Calculated properties

formula	symmetry	system	method	remark	result
monoclinic Si$_8$CGe$_7$	Pm	tin replacing silicon (site 3 of 8), 1 of 16 replaced	LDA	-	density of electronic states g(E) within roughly 0.4 eV on either side of the Fermi level 0.092 states/eV per atom
Mg4Rh3Ni	R-3m	Sn substituting for Mg (next to 3 Ni and 5 Rh), 1 in 16	rev-vdW-DF2	-	density of electronic states g(E) within roughly 0.4 eV on either side of the Fermi level 0.549 states/eV per atom
Hf2Pd	Fd-3m	-	vdW-DF	-	density of electronic states g(E) within roughly 0.4 eV on either side of the Fermi level 1.110 states/eV per atom
monoclinic Pd$_2$Cu$_2$Sn	C2/m	-	r2SCAN-L	-	density of electronic states g(E) within roughly 0.4 eV on either side of the Fermi level 0.369 states/eV per atom
cubic Sc$_6$Ga$_2$O	Fm$\bar{3}$m	neutral scandium vacancy, 36-atom supercell	r2SCAN+D3(BJ)	-	density of electronic states g(E) within roughly 0.4 eV on either side of the Fermi level 0.923 states/eV per atom
Ta3NbV2C3	Cm	-	r2SCAN+SOC	-	density of electronic states g(E) within roughly 0.4 eV on either side of the Fermi level 0.374 states/eV per atom
orthorhombic ZrTi$_2$N	Cmmm	neutral titanium vacancy, 36-atom supercell	LDA	-	density of electronic states g(E) within roughly 0.4 eV on either side of the Fermi level 0.763 states/eV per atom
Sc5Si2Sb	Fmmm	neutral Sc vacancy (4-fold site), 32-atom cell	PBEsol	-	density of electronic states g(E) within roughly 0.4 eV on either side of the Fermi level 1.112 states/eV per atom
tetragonal ZrPdIn$_2$	P4/mmm	neutral antisite indium on the palladium sublattice, 32-atom supercell	PBEsol	-	density of electronic states g(E) within roughly 0.4 eV on either side of the Fermi level 0.410 states/eV per atom
monoclinic Au$_4$Ag	C2/m	-	r2SCAN	-	density of electronic states g(E) within roughly 0.4 eV on either side of the Fermi level 0.259 states/eV per atom
rhombohedral Sc$_4$RhPd$_2$Ga	R$\bar{3}$m	silver replacing palladium, 1 of 8 replaced	SOGGA	-	density of electronic states g(E) within roughly 0.4 eV on either side of the Fermi level 0.641 states/eV per atom
PdNi7	P4/mmm	-	LDA	-	density of electronic states g(E) within roughly 0.4 eV on either side of the Fermi level 1.494 states/eV per atom; spin polarization near the Fermi level -61.96 %; largest local spin magnetic moment μ$_{spin}$ 0.687 Bohr magnetons
trigonal Sn$_6$Ge$_5$Si	P3m1	-	LAK	-	density of electronic states g(E) within roughly 0.4 eV on either side of the Fermi level 0.129 states/eV per atom
rhombohedral La$_6$Ir$_2$PtNi	R3	neutral hydrogen in an interstitial position, 30-atom supercell	r2SCAN	-	density of electronic states g(E) within roughly 0.4 eV on either side of the Fermi level 0.724 states/eV per atom
hexagonal HfNi$_6$Si$_4$	P$\bar{6}$m2	neutral nickel vacancy (11-fold site), 33-atom supercell	r2SCAN	doubtful: the average over energy may be far from the value at the Fermi level itself, and can even change the other way	density of electronic states g(E) within roughly 0.4 eV on either side of the Fermi level 0.465 states/eV per atom
monoclinic CoPtGe$_2$	P2$_1$/m	iron replacing cobalt, 1 of 8 replaced	PBEsol	-	density of electronic states g(E) within roughly 0.4 eV on either side of the Fermi level 0.377 states/eV per atom
Y2Ir3GaSi4	C222	Sn substituting for Si (site 3 of 3), 1 in 12	PBEsol	-	density of electronic states g(E) within roughly 0.4 eV on either side of the Fermi level 0.461 states/eV per atom
hexagonal Zr$_4$InN$_3$	P6$_3$/mmc	neutral nitrogen vacancy (site 1 of 2), 48-atom supercell	r2SCAN	-	density of electronic states g(E) within roughly 0.4 eV on either side of the Fermi level 0.321 states/eV per atom
tetragonal RhCo$_2$Ni$_3$Al$_6$	P4mm	-	BEEF-vdW	-	density of electronic states g(E) within roughly 0.4 eV on either side of the Fermi level 0.446 states/eV per atom; spin polarization near the Fermi level 6.24 %; largest local spin magnetic moment μ$_{spin}$ 0.265 Bohr magnetons
orthorhombic Ta$_2$Ru$_5$As	Pbam	-	HLE17	-	density of electronic states g(E) within roughly 0.4 eV on either side of the Fermi level 0.529 states/eV per atom
tetragonal Ta$_2$NbSi$_2$	P4/mbm	tungsten replacing niobium, 1 of 6 replaced	SOGGA	-	density of electronic states g(E) within roughly 0.4 eV on either side of the Fermi level 0.555 states/eV per atom
trigonal Sc$_3$CoIn$_3$Ge$_2$	P31m	arsenic replacing germanium, 1 of 6 replaced	r2SCAN+SOC	-	density of electronic states g(E) within roughly 0.4 eV on either side of the Fermi level 0.484 states/eV per atom
tetragonal Pt$_5$Au$_4$	I4/mmm	neutral gold vacancy, 27-atom supercell	HSE06	-	density of electronic states g(E) within roughly 0.4 eV on either side of the Fermi level 0.636 states/eV per atom
tetragonal MgPd$_7$As$_2$Te$_2$	I4/mmm	germanium replacing arsenic, 1 of 4 replaced	TM	-	density of electronic states g(E) within roughly 0.4 eV on either side of the Fermi level 0.429 states/eV per atom